NNb [P6̄m2], Bi impurity, element-rich limits at μ_i = μ_i(pure element) or where a vacancy formation energy reaches zero, other compounds neglected / optB86b-vdW on r2SCAN geometries (remark: the same calculation in r2SCAN missed its lab check; this route is in doubt) / equilibrium activation energy of diffusion by N vacancies, from its most stable site (Nb-rich): 8.48 eV / equilibrium activation energy of diffusion by N vacancies, from its most stable site (N-rich): 16.50 eV
NV [P6̄m2], Ir impurity, element-rich limits at μ_i = μ_i(pure element) or where a vacancy formation energy reaches zero, other compounds neglected / RPBE on r2SCAN geometries (remark: the same calculation in r2SCAN missed its lab check; may not be converged with the cell's size; this route is in doubt) / equilibrium activation energy of diffusion by N vacancies, from its most stable site (V-rich): 5.12 eV / equilibrium activation energy of diffusion by N vacancies, from its most stable site (N-rich): 10.96 eV